| formula | space group | case | method | remark | result |
|---|---|---|---|---|---|
| K2CrF8 | C2/m | - | r2SCAN | - | magnetic moment on the chromium atom 0.83 μ_B |
| Tl₃SbS₃ | R3m, No. 160 | - | r2SCAN+rVV10 | - | one-dimensional rms displacement of Tl atoms at 0 K 0.047 angstrom; one-dimensional rms displacement of Sb atoms at 0 K 0.043 angstrom; one-dimensional rms displacement of S atoms at 0 K 0.063 angstrom |
| ZrIr | Cmcm, No. 63 | - | r2SCAN | - | electric field gradient (EFG) V_zz at iridium nuclei 10.0 ×10²¹ V/m²; asymmetry parameter of the electric field gradient at Ir 0.62 |
| TiCoIrPt | Pmmm, No. 47 | Mössbauer signal from 193Ir nuclei | r2SCAN | - | nuclear quadrupole splitting of Ir 2.20 mm/s; electric field gradient (EFG) V_zz at iridium nuclei 13.9 ×10²¹ V/m²; asymmetry parameter of the electric field gradient at Ir 0.38 |
| BaB12H12 | P31c | at 300 K | r2SCAN | - | grain-interior phonon thermal conductivity parallel to a at 100 nm grain size 1.1 W/(m·K); lattice thermal conductivity along the b axis within a single 100 nm grain 1.1 W/(m·K); lattice contribution to the thermal conductivity along c within one grain of size 100 nm 1.3 W/(m·K) |
| Sc₄PtAgAu₂ | R3̄m, No. 166 | Mössbauer signal from 197Au nuclei | r2SCAN | - | nuclear quadrupole splitting of Au 0.28 mm/s; electric field gradient (EFG) V_zz at gold nuclei 2.61 ×10²¹ V/m²; asymmetry parameter of the electric field gradient at Au 0.00 |
| NaLi₄AuO₄ | C2/m, No. 12 | - | r2SCAN | - | magnitude of e²qQ/h at the Au site 242 MHz; frequency of the uppermost Au NQR line 122 MHz |
| hexagonal Ga2S3 | P61 | electrons | HSE06+SOC | - | Seebeck coefficient at 600 K and a carrier concentration of 1e+18 cm⁻³ -424 μV K⁻¹; Seebeck coefficient at 600 K and a carrier concentration of 1e+19 cm⁻³ -233 μV K⁻¹; Seebeck coefficient at 600 K and a carrier concentration of 1e+20 cm⁻³ -91 μV K⁻¹ |
| P-6m2 NbN(10-11) on P63mc PbI2(0001) [4H polytype] | - | - | r2SCAN+rVV10 with HSE06 band edges | this method failed a lab check: a barrier's change between two metals on one substrate | electron injection barrier 0.35 eV |
| Ca₆Mg₂In | P3̄m1, No. 164 | - | r2SCAN | - | universal anisotropy index A^U 6.2 |
| Fr₅Pt₃N₃ | P6̄2m, No. 189 | - | r2SCAN+rVV10 | - | fraction of daylight transmitted by a 10-nm-thick film 69 % |
| PtIn3Ga3Ge2 | P-62m | - | r2SCAN | - | electric field gradient (EFG) V_zz at platinum nuclei 5.00 ×10²¹ V/m²; asymmetry parameter of the electric field gradient at Pt 0.00 |
| I4/m Nb5Se4(110) on C2/c BiVO4(11-1) | - | - | r2SCAN+rVV10 with HSE06 band edges | this method failed a lab check: a barrier's change between two metals on one substrate | electron injection barrier 0.54 eV |
| Sc7Ir2S2 | Imm2 | 193Ir Mössbauer spectrum | r2SCAN | - | nuclear quadrupole splitting of Ir -6.43 mm/s; electric field gradient (EFG) V_zz at iridium nuclei -37.8 ×10²¹ V/m²; asymmetry parameter of the electric field gradient at Ir 0.81 |
| Hf₂CrZn | P4/mmm, No. 123 | - | r2SCAN+SOC | - | magneto-crystalline anisotropy energy density K_MCA 4.91 MJ/m³; anisotropy energy E_ani 2.2 meV per magnetic atom; magnetocrystalline anisotropy field μ₀H_A 49 T; magnetic hardness parameter 9.80; upper bound on (BH)_max 13 kJ/m³ |
| Cs2Ce2YS6 | C2/m | - | HSE06 | - | maximum magnitude of the atomic-sphere moment μ(Ce) 0.99 μ_B |
| V₃Mo₃Al₂ | R32, No. 155 | - | r2SCAN+SOC | - | magneto-crystalline anisotropy energy density K_MCA -0.025 MJ/m³; anisotropy energy E_ani -0.0060 meV per magnetic atom |
| ordered Mg₀.₂₅Hg₀.₅Cd₀.₂₅Te | I4̄2m, No. 121 | - | r2SCAN+rVV10 | - | magnitude of e²qQ/h at the Hg site 6.16 MHz; frequency of the uppermost Hg NQR line 3.08 MHz |
| Bi2WO4(TeO3)2 | C2/c | Bi on Te's site, in the growth that favours it most | r2SCAN+rVV10 with HSE06 band edges | - | charge-state +2 formation energy (E_F at the VB maximum) 1.45 eV |
| NaMoO2 | P2/c | - | r2SCAN+U | - | electric field gradient (EFG) V_zz at sodium nuclei -0.54 ×10²¹ V/m²; asymmetry parameter of the electric field gradient at Na 0.05; magnitude of e²qQ/h at the Na site 1.35 MHz; frequency of the uppermost Na NQR line 0.675 MHz; electric field gradient (EFG) V_zz at molybdenum nuclei 1.44 ×10²¹ V/m²; asymmetry parameter of the electric field gradient at Mo 0.74 |
| La₆RhIn₂ | P6̄2m, No. 189 | - | r2SCAN | - | electric field gradient (EFG) V_zz at rhodium nuclei 14.0 ×10²¹ V/m²; asymmetry parameter of the electric field gradient at Rh 0.16; electric field gradient (EFG) V_zz at indium nuclei 15.7 ×10²¹ V/m²; asymmetry parameter of the electric field gradient at In 0.04; magnitude of e²qQ/h at the In site 293 MHz; frequency of the uppermost In NQR line 48.9 MHz |
| V₂IrN | R3m, No. 160 | Mössbauer signal from 193Ir nuclei | r2SCAN | - | nuclear quadrupole splitting of Ir -2.18 mm/s; electric field gradient (EFG) V_zz at iridium nuclei -14.1 ×10²¹ V/m²; asymmetry parameter of the electric field gradient at Ir 0.00 |
| Ag₅Au | P4/mmm, No. 123 | Mössbauer signal from 197Au nuclei | r2SCAN | - | nuclear quadrupole splitting of Au 0.51 mm/s; electric field gradient (EFG) V_zz at gold nuclei 4.83 ×10²¹ V/m²; asymmetry parameter of the electric field gradient at Au 0.00 |
| KFeVS3 | P21/m | - | r2SCAN shifted to the HSE06 gap | - | zero-frequency electronic refractive index 2.67; high-frequency dielectric constant 7.21; 589 nm refractive index 3.19; long-wavelength birefringence 0.718; birefringence (λ = 589 nm) 1.601; direct absorption edge (α = 1 μm⁻¹) 1.76 eV |